Computed values

non-crystalline In-Ga oxide of metal composition In:Ga = 1:2, O atom (neighbours Ga at 1.94 Å (which has 5 O), In at 2.20 Å (6 O), In at 2.22 Å (5 O), In at 2.46 Å (5 O); 1.55 Å from the defect) at an O vacancy (charge 0; the missing O was bonded to 2 In and 1 Ga; nearest metals Ga at 1.6 Å, In at 1.7 Å, In at 2.7 Å, In at 2.9 Å and Ga at 3.4 Å) by r²SCAN ΔSCF (remark: not checked against measurements; a learned potential made the glass) -> core-electron binding energy shift ΔCEBE of O 1s from the O mean in the defect-free film -0.47 eV
β-Si₃N₄, Hf-on-Si substitution next to a Ge-on-Si substitution, charge -1, spin 1/2, about C1 symmetry, nucleus: Si with 4 N at 1.65 to 1.74 Å, 3.09 Å from the atom with the most spin by DD-PBE0 on HSE06 geometries (remark: this charge is never the stable one) -> net unpaired spin inside the atomic Voronoi polyhedron 0.014 electrons
O vacancy with added H near the interface of SiO₂ on the polar faces of 4H-SiC, 3.1 Å inside the amorphous SiO₂ layer from interface 1, which it forms with the Si face ((0001)) of 4H-SiC by TASK (remark: one site in one model; the same calculation in HSE06 missed its lab check) -> +1/0 trap level above the valence band edge of 4H-SiC 1.86 eV
a-GeSe, reaction Ge-Ge + H2 → Ge-H + H-Ge of one molecule with one Ge-Ge bond, one site selected for a low-lying transition state, d(Ge–Ge) = 2.65 Å, attacked Ge with 2 Se and 2 Ge neighbors, leaving Ge with 2 Se and 2 Ge, ∠ at the latter = 92°, 114° and 116° from this bond by r²SCAN+rVV10 (remark: barely checked against measurements; a learned potential made the glass; probably about 0.2 eV too low, to judge by coupled cluster on molecules) -> energy of the transition state with respect to the separated reactants (free molecule and glass) 1.21 eV, barrier height from the molecule's lowest-energy configuration adjacent to the bond 0.99 eV
amorphous SiO2 with 4.1 OH per nm², band of the bend of CH bonded to two C and Hf (mixed with the C-C stretch of CH bonded to two C and Hf; the 3rd highest in wavenumber of 6 such; 2 modes per cell) at the reacting site before the step O-H* + (O)2Hf(C5H5)(NMe2)* → (O)3Hf(C5H5)* + HNMe2 (earlier: HfCp(NMe2)3 binds at O-H and loses NMe2 as HNMe2, then the grafted group loses NMe2 as HNMe2 to another O-H), 1.5 nm² cell by GGA-PBEsol (remark: such values missed their lab check in r2SCAN+rVV10; one small patch, and a learned potential made the glass) -> mean harmonic wavenumber weighted by IR intensity 1047 cm^-1
reaction Ni(dmap)2* → Ni(CH3N(CH3)CH2C(CH3)O)(dmap)* + H* on Ni/Si-terminated NiSi(010) (axes b < a < c), dmap: 1-dimethylamino-2-propoxide by optB88-vdW//rev-vdW-DF2 (remark: the same calculation in rev-vdW-DF2 missed its lab check; a much lower path may exist) -> barrier height from the adsorbed reactant to the transition state 1.43 eV, saddle-point energy with respect to the gaseous reactant -2.39 eV
amorphous In-Ga-Zn oxide (In:Ga:Zn = 2:3:1), O vacancy holding one H (charge 0; as H on metal; the missing O was bonded to 1 In, 2 Ga and 1 Zn; nearest metals Ga at 1.9 Å, Zn at 2.1 Å, Ga at 2.5 Å, In at 2.7 Å and Ga at 3.3 Å) by LAK on r²SCAN geometries (remark: not checked against measurements; a learned potential made the glass; it may ionize in a larger cell; this form is never the stable one in HSE06) -> RMS field spread σB of the whole In, Ga and H EPR hyperfine pattern about its center of gravity 75.6 mT, square root of the second central moment of the full EPR spectrum due to In, Ga and H hyperfine interactions without the nucleus contributing most 42.5 mT, spin-density participation ratio normalised to a cell of about 170 atoms 0.053
diamond-cubic Ge (Fd-3m), C on Ge's site next to S on Ge's site, at the measured lattice, charge +1, spin 1/2, about C3v symmetry, nucleus: Ge with 4 Ge at 2.44 to 2.50 Å, 3.9 Å from the atom with the most spin, mean of 6 alike by r²SCAN on HSE06 geometries (remark: the isotropic part lacks core polarization) -> isotropic hyperfine coupling A_iso of the ⁷³Ge nucleus -4.83 MHz, ⁷³Ge axial hyperfine parameter b (defined by A∥ = a + 2b) -0.49 MHz
non-crystalline Ga-Zn oxide of metal composition Ga:Zn = 5:1, O atom (bonded to 3 Ga; 3.43 Å from the defect) at an O vacancy (charge +2; the missing O was bonded to 2 Ga and 1 Zn; nearest metals Ga at 2.1 Å, Ga at 2.5 Å, Zn at 2.6 Å, Ga at 2.9 Å and Ga at 3.3 Å) by HSE06 on r²SCAN geometries (remark: such values missed their lab check; a learned potential made the glass; includes a lasting rearrangement of the glass) -> C_Q (e²qQ/h) of ¹⁷O 5.67 MHz
neodymium-doped ZrO₂ in the polar Pca2_1 phase, Nd on 6.25% of cation sites with compensating V_O on 1.56% of O sites, (001) film, εxx = εyy = 0%, single SQS cell (Zr₃₀Nd₂O₆₃) by GGA-PBEsol (remark: not checked against measurements) -> a 5.279 Å, b-axis lattice constant 5.073 Å, unit-cell parameter c 5.110 Å
sapphire (Al₂O₃), Bi-on-Al substitution, spin magnetic moments of 1 and 0 μB in charge states -1 and -2, respectively by HSE (remark: such values missed their lab check) -> reorganization energy in charge state -1, from the optimized geometry of charge state -2 1.56 eV, electron–phonon coupling strength (Huang–Rhys factor) in charge state -1, from the geometry of charge state -2 36, effective phonon energy ħΩ in charge state -1, along the -1/-2 configuration coordinate 36 meV, reorganization energy in charge state -2, from the optimized geometry of charge state -1 1.45 eV, electron–phonon coupling strength (Huang–Rhys factor) in charge state -2, from the geometry of charge state -1 32, effective phonon energy ħΩ in charge state -2, along the -1/-2 configuration coordinate 37 meV
CH₃CH₂OH* → CH₃CH₂O* + H* on Ru(0001) already carrying 2.0 × 10¹⁴ CH₂CHCHCH₂/cm², supercell area of 1.02 nm² by r²SCAN+rVV10//rev-vdW-DF2 (remark: the same calculation in rev-vdW-DF2 missed its lab check on clean surfaces' barriers; any barrier to entering the layer is left out) -> saddle-point energy with respect to the gaseous reactant -0.17 eV
monoclinic Ga₂O₃, Ir-on-Ga substitution, charge +2, spin 1, on the Ga site with 6 O at a mean 2.00 Å, about Cs symmetry, nucleus: Ga with 6 O at 1.90 to 2.21 Å, 3.17 Å from the atom with the most spin, mean of 2 alike by HSE (remark: the isotropic part lacks core polarization) -> principal value of A(⁶⁹Ga) closest to zero 12.3 MHz, gallium-69 hyperfine parameter along the principal axis of second-strongest coupling 12.8 MHz, ⁶⁹Ga principal hyperfine coupling constant (largest in magnitude) 17.1 MHz
amorphous In-Ga-Zn oxide (In:Ga:Zn = 1:2:1), In atom (bonded to 5 O at 2.05 to 2.33 Å), defect-free, quenched sample 6 by LAK on r²SCAN geometries (remark: such values missed their lab check, which had only other elements; a learned potential made the glass) -> quadrupole coupling constant C_Q of ¹¹⁵In -160 MHz
non-crystalline Ga-Zn oxide of metal composition Ga:Zn = 1:2, H atom (of a hydroxyl; nearest O at 0.993 and 1.67 Å; its O has Ga at 1.88 Å (which has 4 O), Zn at 1.96 Å (4 O)) at interstitial H (charge +1; as a hydroxyl; nearest metals Zn at 2.4 Å, Ga at 2.4 Å, Zn at 2.5 Å, Zn at 2.7 Å and Ga at 2.9 Å) by r²SCAN (remark: such values missed their lab check, which had only other elements; a learned potential made the glass) -> ²H C_Q 0.207 MHz, EFG asymmetry parameter η 0.11
Mg_3 on F-terminated TiN(111), F filling every site of the next N layer, minimum-energy piled-up or vertical arrangement by r²SCAN+rVV10 (remark: an idealized termination) -> smallest Mg-Mg separation within the cluster 2.90 Å, closest contact with a surface F atom 2.03 Å, Hirshfeld net spin population N↑ − N↓ of the cluster 0.0 μB, binding energy of the cluster to the surface, relative to the free cluster in the same frozen geometry (positive if bound) 1.76 eV
Pb impurity at the Σ9 (114)[11̄0] symmetric tilt grain boundary in body-centered cubic Mo, solute on the Mo site 1.5 Å away from the interface plane, boundary area of 0.84 nm² per solute atom by r²SCAN (remark: this method missed its lab check) -> energy change on moving the solute from a substitutional site in bulk Mo to the segregation site -0.54 eV
Ti (#194), migration of the P interstitial, fastest diffusion direction, in the (001) plane, p(PH₃) = p(H₂) = 1 bar, assuming a dilute solution and no compound formation by PBEsol + harmonic transition-state theory on rescaled r²SCAN geometries and vibrations (remark: not checked against measurements; reaching this path from the most stable site may cost more; beyond the dilute limit, so only a formal value) -> log10 P (permeability in atoms/m/s, T = 100 °C) 32.2, log10 P (permeability in atoms/m/s, T = 400 °C) 28.4, log10 P (permeability in atoms/m/s, T = 800 °C) 26.7
Al₂O₃ on a 4H-SiC(0001) substrate, O atom (bonded to 3 Al at 1.79 to 1.80 Å; 2.0 Å from the defect's centre; 3.0 Å into the amorphous Al2O3 from the interface at the Si face (0001) of 4H-SiC) at interstitial H (charge -1; 2.9 Å into the amorphous Al2O3 from the interface at the Si face (0001) of 4H-SiC) in a stack by HSE06 ΔSCF (remark: atoms' shifts narrowly missed their lab check; one small model of the interface; includes a wider rearrangement of the stack) -> O 1s CLS vs. the same atom with the defect absent -1.65 eV
non-crystalline In-Ga oxide of metal composition In:Ga = 2:1, hydroxyl's O at interstitial H (charge +1) by LAK with a full core hole on r²SCAN geometries (remark: such values missed their lab check; a learned potential made the glass; some sites include a lasting rearrangement of the glass) -> photon energy at which the O K-edge absorption cross-section rises to 0.25 Mb (mean of 33 sites, 1 eV broadening, calibrated on the experimental ZnO peak) 533.49 eV, O K-edge onset (σ = 0.25 Mb, 1 eV broadening, calibrated to expt. ZnO peak, min. of 33 sites) 532.62 eV, photon energy at which the O K-edge absorption cross-section rises to 0.25 Mb (highest of 33 sites, 1 eV broadening, calibrated on the experimental ZnO peak) 534.48 eV, 1σ(E_onset) for O K-edge absorption over 33 sites 0.43 eV, mean O K-edge absorption onset over the 7 sites bonded to 2 In (cross-section threshold 0.25 Mb, 1 eV broadening, calibrated to the measured ZnO peak) 532.99 eV, O K-edge absorption onset averaged over the 4 sites bonded to 2 In and 1 Ga (0.25 Mb threshold, 1 eV broadening, calibrated to the measured ZnO peak) 533.50 eV
RuTi (#221), Ni diffusion by exchange with a vacancy, substitutional on the Ti site, paired with V_Ti by optB86b-vdW on r²SCAN geometries (remark: not checked against measurements) -> vacancy–solute binding energy, positive for attraction -0.27 eV
tetragonal SrTiO₃, Mo-on-Ti substitution, charge -1, spin 3/2, about C4h symmetry by PBEsol on HSE06 geometries (remark: some of the distortion may be the host's own) -> spin population summed over all Mo atoms 1.37 electrons, spin population summed over all O atoms 0.42 electrons, spin population summed over all Sr atoms 0.05 electrons, spin population summed over all Ti atoms 1.16 electrons
reaction of Ni(CO)₄(g) with Al(CH₃)₃(g) to give NiAl(s), 4 CO(g) and 3 CH₃(g) by ωB97M-V with measured sublimation enthalpies and rev-vdW-DF2's formation energy of the solid (remark: this method missed its lab check) -> heat of reaction at 298 K (ΔH) 4.75 eV
the gas-phase dissociative electron attachment e⁻ + BMe3(PMe3) → BMe2(PMe3) + CH3⁻ by B2GP-PLYP-D3(BJ)//ωB97X-D3(BJ) (remark: not checked against measurements) -> 0 K thermochemical limit for the reaction 3.60 eV
short-circuited WN(0001)/HfO₂(001)/WN(0001) capacitor with a polar Pca2_1 film and N-terminated electrodes, MFM stack with abrupt interfaces, single-domain FE of 8 cation layers, NiAs-type WN strained to the FE lattice, P counted from nonpolar cubic fluorite by r²SCAN+rVV10 (remark: not checked against measurements; the electrode is strained by up to 6.7%; an electrode reconstructed) -> electric field in the film perpendicular to the interfaces (positive in the polarisation direction) 18.6 MV/cm
inward diffusion of P at the Si-terminated C49-TiSi₂(021) surface, axes a < c < b, 1.2 P atoms/nm², from its most stable site up to 2.37 Å deep to that 2.37 to 4.73 Å deep by r²SCAN+rVV10 on rescaled rev-vdW-DF2 geometries (remark: not checked against measurements; the real surface would probably be partly covered by its own adatoms; a host atom moved far off its site; metastable, as a structure with a displaced host atom lies over 1 eV lower; the saddle leads to a state with a displaced host atom; not the effective barrier, as the route passes a lower minimum that would trap the atom) -> energy of the saddle point relative to the starting site, without zero-point energy 2.08 eV
H₃O⁺-mediated Si–O bond hydrolysis in SiH(GeH₃)₂–OH (SiGe cluster model) in aqueous solution, with 3 extra explicit water molecules and 1 M etchant, via an associative route by LC-ωPBE-D3(BJ)/SMD//B3LYP-D4 (remark: this method missed its lab check; a structure keeps a stray imaginary mode; probably too high, as the hydronium must stay beside the bond) -> ΔG(separated reactants → product complex) at 25 °C 27.8 kJ mol⁻¹
InGaZnO4 (R3m) with Zr on 4% of the Zn sites (4.9×10²⁰ cm⁻³), crystal with Ga and Zn in separate layers, periodic array of neutral dopants, at the undoped r2SCAN lattice, no spin-orbit coupling by TASK on r²SCAN geometries (remark: the same calculation in HSE06 missed its lab check) -> cc component of the optical mass tensor for undoped host bands rigidly filled to the same electron density 0.444 m₀, optical effective mass normal to c of the undoped host at the same electron density in the rigid-band approximation 0.415 m₀
ZrSi2 (Cmcm), free-standing 2.48 nm thick (010) film, 16 atomic layers, both faces Si-terminated and cut 2.14 Å above the next Zr layer, 300 K, current along [001] by PBEsol + non-self-consistent spin-orbit coupling on rescaled r²SCAN geometries (remark: not checked against measurements) -> ballistic conductance per width G/W at -0.2 eV relative to the Fermi level 15.5 G₀/nm, ballistic conductance per width G/W at -0.1 eV relative to the Fermi level 15.2 G₀/nm, ballistic conductance per width G/W at +0.1 eV relative to the Fermi level 12.5 G₀/nm, ballistic conductance per width G/W at +0.2 eV relative to the Fermi level 11.9 G₀/nm
non-crystalline In-Zn oxide of metal composition In:Zn = 1:1, O atom (bonded to 3 In and 1 Zn; to 4 In without the defect; 2.15 Å from the defect) at an O vacancy (charge +2; the missing O was bonded to 3 In and 1 Zn; nearest metals Zn at 1.8 Å, In at 2.5 Å, In at 2.7 Å, In at 2.7 Å and Zn at 3.0 Å) by r²SCAN (remark: such values missed their lab check; a learned potential made the glass; includes a lasting rearrangement of the glass; the sign means little, as η is near 1) -> C_Q (e²qQ/h) of ¹⁷O 1.13 MHz, EFG asymmetry parameter η 0.99
a-InGaZnO (In:Ga:Zn = 10:1:1), O atom (bonded to 2 In and 1 Zn; 3.67 Å from the defect) at interstitial H (charge -1; as a hydroxyl; nearest metals In at 2.6 Å, In at 2.6 Å, In at 2.8 Å, In at 2.9 Å and Zn at 2.9 Å) by HSE06 on r²SCAN geometries (remark: such values missed their lab check; a learned potential made the glass; metals trap two of the electrons, and in HSE06 such forms are almost never as stable as charge +1; includes a lasting rearrangement of the glass) -> C_Q (e²qQ/h) of ¹⁷O 3.37 MHz
wurtzite GaN, native N interstitial next to a Si-on-Ga substitution, charge +1, Cs symmetry, local vibrational mode: the 6th highest of 11, mostly of atoms other than the defect's N and Si by r²SCAN (remark: may lie within the host's longitudinal optical band) -> normalised kinetic energy distribution (KED) weight in the mode for a neighbouring N atom 1.35 Å away from the defect's N 0.50, fraction of the mode's kinetic energy on an N atom 1.78 Å from the defect's Si (larger fraction of 2 such atoms) 0.19, fraction of the mode's kinetic energy localized on the defect's Si atom 0.06, mode kinetic energy fraction on N at 1.78 Å from the defect Si atom (lower value of 2 such neighbors) 0.04, fraction of the mode's kinetic energy on a nearby Ga atom 0.02